Formula; Case; Theory; Remark; log10(net TOF / s⁻¹) at 150 °C, without competing reactions; log10(net TOF / s⁻¹) at 250 °C, without competing reactions; log10(net TOF / s⁻¹) at 350 °C, without competing reactions
OH-terminated amorphous SiO2 (4.1 OH nm⁻²); "reaction O-H* + Ru(chd)(CO)3 → O-Ru(CO)3(chd·H)* (Ru(chd)(CO)3 = tricarbonyl(1,3-cyclohexadiene)ruthenium) at a full inhibitor layer of bis(dimethylamino)dimethylsilane (bound by SiMe2(NMe2)2 + H* → SiC4H12N* + C2H7N; 2.1 per nm²), cell footprint 1.45 nm², gas pressure set to 10 Pa"; transition-state theory on HSE06-D3(BJ)//r²SCAN+rVV10; "not checked against measurements; from a constrained structure, not a true saddle; one patch of a glass that a learned potential made; the final products' energy is unknown; the slab has a lower form; with estimated vibrations"; -50.0; -40.8; -34.5